Computed values

| Compound | Symmetry | Method | n_max − n_min | Index of refraction (n) |
|---|---|---|---|---|
| TlBr3 | R-3m | r²SCAN, of the electrons alone | 1.402 | 2.555 |